ordered MgSe₀.₅Te₀.₅(110) surface [P4/mmm], d_slab = 17.1 Å by DFT-PBEsol → valence band maximum below the vacuum level 5.1 eV
Zr₂NiS₄(010) surface [Cm], d_slab = 7.3 Å by DFT-r2SCAN → valence band maximum below the vacuum level 4.8 eV
Ca₂CdAsSb(100) surface [Cmc2₁], d_slab = 6.6 Å by DFT-r2SCAN → valence band maximum below the vacuum level 4.2 eV
RhNbO₄(001) surface [P2/c], d_slab = 10.2 Å by r2SCAN+D3(BJ) → valence band maximum below the vacuum level 6.1 eV
alpha-TeO₂(101) surface, d_slab = 12.2 Å by TM → valence band maximum below the vacuum level 6.1 eV
ordered Mg₀.₅Hg₀.₅S, film with its surfaces parallel to the (010) planes, film thickness ~9 Å, plane indexed on the ordered lattice, Pb replacing the outermost Hg atoms by vdW-DF3-opt1 → valence band maximum below the vacuum level 6.5 eV
Ag2ClBr [Fmm2], (010) surface, 11.8 Å film by DFT-r2SCAN → valence band maximum below the vacuum level 6.4 eV
Sn₂ZnO₃ [Pmn2₁], 2D form, thickness of 2 layers by rVV10 → valence band maximum below the vacuum level 5.1 eV
Hg2Zn2SeTe3 [P3m1], (11-20) surface, 8.7 Å film by WC → valence band maximum below the vacuum level 5.3 eV
Al₂O₃(010) surface [C2/c], d_slab = 5.7 Å by optB86b-vdW → valence band maximum below the vacuum level 7.2 eV
SrBiO₂Cl(010) surface [P2₁/m], d_slab = 6.3 Å by TM → valence band maximum below the vacuum level 5.2 eV
Ga₂AlN₂P(100) surface [Imm2], d_slab = 6.8 Å by HISS → valence band maximum below the vacuum level 6.5 eV